First-principles data

* tetragonal Al$_2$CS [P-4m2], at 3 GPa: DFT-PBEsol calculated minimum vertical band gap 1.341 eV
* rhombohedral Pb$_3$Sn$_2$S$_3$Se$_2$ [R3m], at 1 GPa: hybrid DFT (HSE06) volume 26 Å³/atom